crystal, symmetry, system, theory, remark, result
NbTe3, -, "Ta substituting for Nb in a sheet, 1 in 8", PET-OMat-S (machine-learned potential), -, energy of substitution 0.35 eV
W4Ru3Ni, Fmmm, -, vdW-DF2, -, DOS within ~0.4 eV of E_F 0.746 states/eV per atom
IrB, P-6m2, "(11-20) face, film thickness 7.5 Å", HSE06 hybrid DFT, -, calculated VBM–CBM gap 0.00 eV
Sn2Se3, Pnma, -, r2SCAN meta-GGA, -, a 9.569 Å; length of lattice vector b 3.943 Å; lattice parameter c 14.93 Å; theoretical density 5.591 g/cm^3; mean NN distance 2.705 Å; shortest nearest-neighbor distance 2.663 Å
CaAlGaB2O7, R3c, -, r2SCAN meta-GGA, -, ΔE_f -2.84 eV atom⁻¹
NaH3ZnO3, P42bc, "(100) face, film thickness 10.7 Å", GGA-PBEsol, -, surface energy γ 0.50 J/m²
CsRbNiBi2, Cmcm, -, GGA-PBEsol, -, ΔE_f -0.23 eV atom⁻¹
LaRh4Sn6, I-42m, -, GGA-PBEsol, without LO-TO splitting, highest phonon wavenumber at q = 0 (without LO–TO splitting) 243 1/cm